Computed values

YAlN2 in P-4m2, No. 115 / HSE06 hybrid DFT / unit-cell edge length a 3.408 angstrom / c-axis lattice parameter 4.802 angstrom
ScCu2Si in Cmcm / r2SCAN meta-GGA / unit-cell edge length a 3.858 angstrom / lattice parameter b 9.463 angstrom / c-axis lattice parameter 6.348 angstrom
PdZrMoSe6 in Cm, No. 8 / r2SCAN+rVV10 / unit-cell edge length a 12.38 angstrom / lattice parameter b 3.415 angstrom / c-axis lattice parameter 10.41 angstrom
barium molybdate(VI) (BaMoO4) in P21/m, No. 11 / HSE06 hybrid DFT / unit-cell edge length a 4.768 angstrom / lattice parameter b 5.910 angstrom / c-axis lattice parameter 7.589 angstrom / density ρ 4.641 g/cc / mean nearest-neighbour (NN) spacing 1.893 angstrom / conventional-cell β 95.90 degrees [experimental value: BaMoO4 (scheelite, I41/a): density 4.87 g/cm³ (X-ray density, X-ray diffraction)]
Sr4Pt3Ga in Pmm2 / r2SCAN meta-GGA / unit-cell edge length a 4.391 angstrom / lattice parameter b 4.444 angstrom / c-axis lattice parameter 11.37 angstrom
YbPdPb in P-62m, No. 189 / r2SCAN meta-GGA (remark: doubtful) / unit-cell edge length a 7.897 angstrom
In5GaAs2Sb4 in Cm, Sn substituting for In (site 2 of 5), 1 in 15 / r2SCAN meta-GGA / unit-cell edge length a 19.54 angstrom / lattice parameter b 4.519 angstrom / c-axis lattice parameter 8.947 angstrom / average distance from the impurity site to the 4 nearest atoms 2.801 angstrom / relative change in volume per atom 0.646 %
Zr2SSeTe2 in Pm, No. 6 / r2SCAN+D3(BJ) / unit-cell edge length a 6.433 angstrom / lattice parameter b 3.857 angstrom / c-axis lattice parameter 6.676 angstrom / density ρ 5.500 g/cc / mean nearest-neighbour (NN) spacing 2.695 angstrom / conventional-cell β 90.14 degrees
PtNiCu2 in I-4m2, No. 119, Co-on-Cu substitution (site 1 of 2), 6.25% Co doping / DFT (PBEsol) / unit-cell edge length a 3.666 angstrom / c-axis lattice parameter 7.188 angstrom / average distance from the impurity site to the 12 nearest atoms 2.563 angstrom / relative change in volume per atom -0.159 %
MgZn3S3Te in Pm, No. 6 / r2SCAN meta-GGA / unit-cell edge length a 6.546 angstrom / lattice parameter b 3.990 angstrom / c-axis lattice parameter 6.893 angstrom / conventional-cell β 90.04 degrees
Ga6Al2P7Sb in P1, No. 1 / r2SCAN meta-GGA / unit-cell edge length a 3.920 angstrom / lattice parameter b 8.753 angstrom / c-axis lattice parameter 10.38 angstrom
VRuCoGa in F-43m, No. 216, Mo-on-vanadium substitution, sublattice concentration 1/8 / DFT (PBEsol) / unit-cell edge length a 5.850 angstrom / average distance from the impurity site to the 8 nearest atoms 2.566 angstrom / relative change in volume per atom 0.950 %
SrAuP in P-6m2 / r2SCAN meta-GGA / unit-cell edge length a 4.334 angstrom / c-axis lattice parameter 12.81 angstrom
BaCaAg2As2 in P-3m1, No. 164, Zn-on-Ag substitution, sublattice concentration 1/8 / r2SCAN meta-GGA / unit-cell edge length a 4.529 angstrom / c-axis lattice parameter 8.385 angstrom / average distance from the impurity site to the 3 nearest atoms 2.519 angstrom / relative change in volume per atom -0.119 %
YCu11Zn in P-1 / r2SCAN meta-GGA / unit-cell edge length a 4.786 angstrom / lattice parameter b 6.374 angstrom / c-axis lattice parameter 6.459 angstrom
CoPt5 in P4/mmm / DFT (PBEsol) / unit-cell edge length a 2.722 angstrom / c-axis lattice parameter 11.62 angstrom / density ρ 19.94 g/cc / mean nearest-neighbour (NN) spacing 2.663 angstrom / shortest interatomic distance 2.604 angstrom